Computed values

crystal & method & remark & diffusion barrier of the Cu_AlV_Al pair along [11̄0] [eV] & diffusion barrier of the Cu_AlV_Al pair along [114̄] [eV] & E_m of the Cu interstitial/interstitialcy along [11̄0] [eV] & E_m of the Cu interstitial/interstitialcy along [114̄] [eV] \\
\hline
diffusion of Cu along the Σ9 (221)[11̄0] symmetric tilt grain boundary of fcc Al & r²SCAN & this method missed its lab check & 0.53 & 0.88 & 0.57 & 1.28 \\